- α-cristobalite SiO2(101) with 4.9 single silanols per nm², reaction O-SiHCl2* + NH3 → O-SiCl2(NH2)* + H2 (co-reactant's ligand exchange; following O-H* + SiHCl3 → O-SiHCl2* + HCl; the grafted Si is bonded to one O of the surface), 1.63 nm² cell: rev-vdW-DF2//r2SCAN+rVV10 (remark: not checked against measurements) energy of adsorption of the unreacted species (exothermic taken as negative) -0.66 eV, net energy change from isolated reactants to isolated products -0.71 eV, overall reaction energy at the most favourable site found (isolated reactants → isolated products) -0.85 eV, pre-desorption reaction energy E_rxn (vs. separated reactants) -0.80 eV, energy required to desorb the gaseous product 0.09 eV
- otherwise H-passivated 3C-SiC(001)-2×1, reaction SiH2(g) + CH3* → CH2(SiH3)* (insertion in a surface bond) at a surface Si atom, H on an adjacent Si, 1.52 nm² surface cell: rev-vdW-DF2//r2SCAN+rVV10 (remark: not checked against measurements; a structure isn't fully relaxed) precursor-state adsorption energy before reaction (negative = bound) -0.35 eV, reaction energy ΔE, separated reactants → product -2.50 eV
- β-ZrF4 (-111) facet, ligand transfer F* + Al(CH3)3 → CH3* + AlF(CH3)2, which hands CH3 to a top Zr atom (originally bonded to 6 F), simulation cell with a 1.80 nm² cross-section parallel to the surface: rev-vdW-DF2//r2SCAN+rVV10 (remark: not checked against measurements) adsorption energy of the unreacted molecule (negative = exothermic) -0.55 eV, energy of reaction between the separated reactants and the separated products 0.36 eV, energy of the adsorbed product state with respect to the separated reactants -0.87 eV, energy change on desorption of the gaseous product 1.23 eV
- hydroxylated (0001) surface of hexagonal La2O3 with 10.0 OH groups per nm², reaction O-H* + Zr(NMe2)4 → O-Zr(NMe2)3* + HNMe2 (first ligand exchange), cell cross-section 1.20 nm² parallel to the surface: RPBE//r2SCAN+rVV10 (remark: not checked against measurements) precursor-state adsorption energy before reaction (negative = bound) 0.80 eV, E(separated products) − E(separated reactants) -0.51 eV, reaction energy from separated reactants to separated products, best site found -0.54 eV, pre-desorption reaction energy, from separated reactants to adsorbed products 0.91 eV